compound  space group  method  result
orthorhombic TiY2O5  Pnma, No. 62  HSEsol  formation enthalpy -3.69 eV per atom
orthorhombic Ir3Li  Imm2, No. 44  r2SCAN, from the Fermi surface  ⟨ω_p⟩ 6.21 eV